Calculated properties

tetragonal intermetallic Ni$_{3}$Zn$_{2}$Al (P4/mmm) by PET-OMat-S (machine-learned potential) -> volume 12.0 Å³/atom
orthorhombic intermetallic RuIrCu$_{6}$Al$_{8}$ (Cmmm), -0.5% uniaxial strain along [100] by MACE-MPA-0 (machine-learned potential) -> volume 13.2 Å³/atom